Computed values

When ThNI (space group P4/nmm) is calculated with r²SCAN+rVV10, the crystal density is 7.87 g/cm³, the energy relative to competing phases is -366 meV/atom and the cohesive energy of the solid is 6.22 eV per atom.